tetragonal TiAlN2 (space group I41/amd, No. 141), interstitial helium, helium pressure of 1 bar, provided no compound is formed by r2SCAN+rVV10 on rescaled r2SCAN geometries (remark: not checked against measurements) → log10 of the solubility in He atoms per host atom (100 °C) -77.8, log10 of the solubility in He atoms per host atom (400 °C) -46.0, log10 of the solubility in He atoms per host atom (800 °C) -31.3
cubic Pd (space group Fm-3m, No. 225), interstitial helium, helium pressure of 1 bar, provided no compound is formed by PBEsol on rescaled r2SCAN geometries (remark: not checked against measurements; run without spin, though r2SCAN would give the crystal moments) → log10 of the solubility in He atoms per host atom (100 °C) -58.1, log10 of the solubility in He atoms per host atom (400 °C) -34.4, log10 of the solubility in He atoms per host atom (800 °C) -23.3